Calculated properties

PBE+D3(BJ) predicts that BiSbSeTe$_2$ (R3m) has a minimum optical phonon frequency ω$_{min}$ at the Γ point (imaginary modes negative) of 44.58 cm⁻¹.
PBEsol predicts that common salt (NaCl) (Fm$\bar{3}$m) (on the lattice of NaBr) has a static dielectric constant κ of 11.5. In experiments on unstrained NaCl (Fm-3m), the static permittivity is 5.62 (static).